According to HSE06 on r2SCAN geometries, an O atom (bonded to 2 In and 1 Ga; to 2 In, 1 Ga and 1 Zn without the defect; 3.32 Å from the defect) at interstitial H (charge -1; as a hydroxyl; nearest metals Ga at 2.3 Å, In at 2.4 Å, Ga at 2.4 Å, Ga at 2.6 Å and In at 3.0 Å) in amorphous-phase InGaZnO4 (remark: such values missed their lab check; a learned potential made the glass; metals trap two of the electrons, and in HSE06 such forms are almost never as stable as charge +1; includes a lasting rearrangement of the glass) has a ¹⁷O quadrupolar coupling constant C_Q of 4.98 MHz.